crystal, case, method, remark, result
m-HfO2, "(Si_Hf–W_Hf) defect complex, net spin 1 μB at charge +1 and 2 μB at charge 0, in a metastable form at charge 0", DD-r2SCAN + one-dimensional multiphonon theory with HSE06 coupling, "from an extrapolated curve; other routes probably dominate; such values missed their lab check badly, and real capture can be far faster", "direct multiphonon-emission cross section for conduction-band electron capture at 300 K, q = +1 4.8e-17 cm²"
amorphous indium gallium zinc oxide with an atomic ratio of In:Ga:Zn = 1:4:1, "O atom (bonded to 1 In, 1 Ga and 2 Zn; 3.90 Å from the defect) at an O vacancy (charge 0; the missing O was bonded to 1 In, 1 Ga and 1 Zn; nearest metals Ga at 1.5 Å, In at 1.8 Å, Zn at 2.5 Å, Ga at 3.3 Å and Ga at 3.5 Å)", DFT (r2SCAN), such values missed their lab check; a learned potential made the glass, ¹⁷O quadrupolar coupling constant C_Q -2.57 MHz; EFG asymmetry parameter η 0.72